Calculated properties

## Fddd InOF(011) on Cmce P(010)
r²SCAN+rVV10 results
interfacial work of separation: 0.335 J/m2
shortest interatomic distance across the interface: 2.69 Å
interface dipole Δ: 0.266 eV

## pyrochlore Gd2Sn2O7(110) contacted by fcc Al(111)
r²SCAN+rVV10 with HSE06 band edges results
remark: this method failed a lab check: a barrier's change between two metals on one substrate; 4f levels left out
electron barrier height: 2.15 eV
hole barrier height: 2.40 eV